Simulation summary

Calculations on the reaction C6H9* + H2 → hexyne + H* at a full inhibitor layer of 3-hexyne (bound by hexyne → C6H9* + H*; 2.6 per nm²) on bare TiSi2(001) in the C54 phase (surface cell area 1.57 nm², p = 10 Pa) with transition-state theory on r2SCAN+rVV10 (remark: this method missed its lab check on layers' densities and losses; other bonds change too; the slab has a lower form) yield a log10 of the net rate per site in s⁻¹, ignoring competing reactions (150 °C) of -12.7, a log10 of the net rate per site in s⁻¹, ignoring competing reactions (250 °C) of -8.5, a log10 of the net rate per site in s⁻¹, ignoring competing reactions (350 °C) of -5.7 and a log10 of the net rate per site in s⁻¹, ignoring competing reactions (450 °C) of -3.7.
Calculations on the reaction OH* + Hhfac → hfac* + H2O (Hhfac = hexafluoroacetylacetone (enol)) on a-HfO2 (6.7 OH/nm²) (surface cell area 1.19 nm², p = 10 Pa) with transition-state theory on HSE06-D3(BJ)//r2SCAN+rVV10 (remark: r2SCAN+rVV10 missed its lab check on sticking probabilities; one patch of a glass that a learned potential made; other bonds change too) yield a log10 of the net rate per site in s⁻¹, ignoring competing reactions (250 °C) of 4.1, a log10 of the net rate per site in s⁻¹, ignoring competing reactions (350 °C) of 3.9 and a log10 of the net rate per site in s⁻¹, ignoring competing reactions (450 °C) of 3.7.
With transition-state theory on r2SCAN+rVV10, we obtain for the reaction MoCl5 → MoCl4* + Cl* at a full inhibitor layer of butanethiol (bound by BuSH → C4H9S* + H*; 4.4 per nm²), less one molecule per cell, on clean NiSi(010) (Pnma setting, b the shortest axis) (surface cell area 1.13 nm², p = 10 Pa) (remark: not checked against measurements; an unconfirmed saddle; the product can fall back, so it assumes a further step that takes 1 s; the reference layer relaxed to a lower form; the slab has a lower form; with estimated vibrations) a log10 of the net rate per site in s⁻¹, ignoring competing reactions (250 °C) of -1.1, a log10 of the net rate per site in s⁻¹, ignoring competing reactions (400 °C) of -0.9 and a log10 of the net rate per site in s⁻¹, ignoring competing reactions (550 °C) of -2.1.
With transition-state theory on rev-vdW-DF2//r2SCAN+rVV10, we obtain for the reaction HfCl4 → HfCl3* + Cl* at a full inhibitor layer of butanethiol (bound by BuSH → C4H9S* + ½ H2; 5.7 per nm²) on (2×2) oxygen-covered Ru(0001) surface (¼ ML in threefold hcp sites) (surface cell area 1.76 nm², p = 10 Pa) (remark: not checked against measurements; the inhibitors move aside, over an unknown barrier; the product can fall back, so it assumes a further step that takes 1 s; the top may be a constrained point on the way into the layer; with estimated vibrations) a log10 of the net rate per site in s⁻¹, ignoring competing reactions (150 °C) of -34.7, a log10 of the net rate per site in s⁻¹, ignoring competing reactions (250 °C) of -30.6 and a log10 of the net rate per site in s⁻¹, ignoring competing reactions (350 °C) of -27.8.